Computed values

- α-cristobalite SiO2(101) with 4.9 single silanols per nm², etch step (*O)3SiBr + HF(g) + H2O(g) → (*O)3SiF + HBr(g) + H2O(g) (HF replacing Br, with H2O as the proton's relay), 1.63 nm² cell: HSE06-D3(BJ)//r2SCAN+rVV10 with a ωB97M-V cluster correction (remark: not checked against measurements) coadsorption energy E$_{coads}$ of both reactant molecules (negative = bound) -1.25 eV, reaction energy from separated reactants to separated products -0.52 eV, energy change on forming the adsorbed products from the separated reactants -1.23 eV, product desorption energy (total for both gas molecules) 0.71 eV
- ordered Sc$_{0.125}$Al$_{0.875}$N in Cm, monoclinic, Mo interstitial, ordered alloy, chemical potentials referenced to the elemental phases: DFT-HSE06 (remark: a lower state may be missing; a hybrid suits this metal reservoir poorly; not checked against measurements) formation energy with the Fermi level at midgap 6.71 eV, favoured charge state with the Fermi energy at the middle of the band gap 2 e, E$_{form}$ at the VBM (q = +4) -1.45 eV, E$_{form}$ at the VBM (q = +3) -0.58 eV, E$_{form}$ at the VBM (q = +2) 1.34 eV, E$_{form}$ at the VBM (q = +1) 4.08 eV
- near-interfacial V_O defect with one N atom added, a-SiO$_2$ on a-InGaZnO$_4$, model #2, a-InGaZnO$_4$ side of interface 1, d = 2.3 Å: DFT-r2SCAN (remark: one site in one model; a metastable level in HSE06; the glass itself may hold the carrier; includes a wider rearrangement of the stack; the same calculation in HSE06 missed its lab check) (+1/0) charge transition level above the a-InGaZnO$_4$ VBM 1.27 eV
- gaseous TaCl5(OH2), name: aquapentachlorotantalum: binary-encounter-Bethe (BEB) theory on Hartree-Fock orbitals with an ωB97M-V threshold (remark: not checked against measurements; Hartree-Fock's electronic state may differ from DFT's) Maxwellian-averaged ionization rate coefficient at an electron temperature of 2 eV 2.7e-16 m³/s, Maxwellian-averaged ionization rate coefficient at an electron temperature of 3 eV 2.9e-15 m³/s, Maxwellian-averaged ionization rate coefficient at an electron temperature of 5 eV 2.3e-14 m³/s, Maxwellian-averaged ionization rate coefficient at an electron temperature of 10 eV 1.3e-13 m³/s
- bare Ru(0001), O atom (in CO; bonded to C) of the adsorbed product of the step Ni(CO)4 → Ni(CO)3* + CO*, coverage 0.99 per nm²: r2SCAN+rVV10 (remark: the product may have lower forms) internuclear distance of the oxygen-carbon bond 1.15 Å, height above the topmost non-hydrogen atom of the adsorbate-free surface 3.2 Å
- Si(100)-(2×1), with one Cl on each dimer atom, reaction Cl* + GeH4 → H* + GeH3Cl, 1.18 nm² cell: rev-vdW-DF2//r2SCAN+rVV10 (remark: r2SCAN+rVV10 missed its lab check on barriers) surface reaction barrier starting from the adsorbed state 1.53 eV, E$_{TS}$ relative to the separated reactants 1.40 eV
- isolated neutral Cr–Ga atom pair, lowest electronic state identified: scalar-relativistic r2SCAN HOMO eigenvalue at an interatomic distance of 1.2 Å -4.11 eV, HOMO eigenvalue at an interatomic distance of 1.3 Å -4.07 eV, HOMO eigenvalue at an interatomic distance of 1.4 Å -3.81 eV, HOMO eigenvalue at an interatomic distance of 1.5 Å -3.65 eV, HOMO eigenvalue at an interatomic distance of 1.6 Å -4.25 eV, HOMO eigenvalue at an interatomic distance of 1.8 Å -3.85 eV
- the reaction Al(CH3)* → Al* + CH3* on Al/Sc-terminated Al3Sc(111) precovered with 13.8 Al per nm², 1.16 nm² cell: r2SCAN+rVV10//rev-vdW-DF2 (remark: the same calculation in rev-vdW-DF2 missed its lab check on clean surfaces' barriers) reaction barrier measured from the adsorbed reactant 0.98 eV, reverse barrier referenced to the products adsorbed separately 0.54 eV, transition-state energy relative to that on the clean surface, both referenced to the gas phase 0.00 eV
- a-InGaZnO$_4$ cooled at a rate of 3 × 10¹² K/s, 24 In atoms, quenched, defect-free, sample ID 7: DFT-r2SCAN (remark: such values missed their lab check, which had only other elements; a learned potential made the glass) mean abs(C_Q) of In-115 over all sites 181 MHz, mean absolute ¹¹⁵In C_Q of the 9 InO5 sites 170 MHz, mean absolute ¹¹⁵In C_Q of the 13 InO6 sites 183 MHz
- Mo(N(CH3)2)(NH) adsorbed on Mo/N-terminated β-Mo2N(001): rev-vdW-DF2 (remark: this method missed its lab check) ΔE$_{form}$ (ref. Mo(s), CH$_4$(g), NH$_3$(g), H$_2$(g)) 0.73 eV
- rhodium silicide (Rh$_2$Si) in Pnma, orthorhombic, (011) surface plane, outer planes as cut: Rh2/Rh2/Si2/Si2 at depths of 0.0/0.9/1.1/2.1 Å, axes: 5.5 × 3.9 × 7.4 Å: rev-vdW-DF2 (remark: not checked against measurements) work function φ 4.74 eV
- amorphous In-Ga-Zn-O (In:Ga:Zn = 1:1:2), O atom (neighbours Ga at 1.78 Å (which has 3 O), Zn at 1.96 Å (4 O), Zn at 2.02 Å (4 O); 3.41 Å from the defect) at an O vacancy (charge +2; the missing O was bonded to 1 In, 1 Ga and 2 Zn; nearest metals Zn at 2.4 Å, In at 2.5 Å, Zn at 2.7 Å, Zn at 2.9 Å and Ga at 3.0 Å): r2SCAN with half a core hole (remark: such values missed their lab check; a learned potential made the glass; includes a lasting rearrangement of the glass) oxygen K-edge absorption threshold shift ΔE relative to the same atom in the absence of the defect -0.78 eV, O K-edge XAS centroid shift vs. the same atom in the defect-free structure -0.27 eV